Computed values

Calculations on GeSeS [I2₁2₁2₁, orthorhombic] with DFT-PBE (remark: doubtful: it includes the strain energy of another functional's geometry) yield a mixing enthalpy with respect to I4̄2d GeSe₂ and I4̄2d GeS₂ of 3.175 meV atom⁻¹.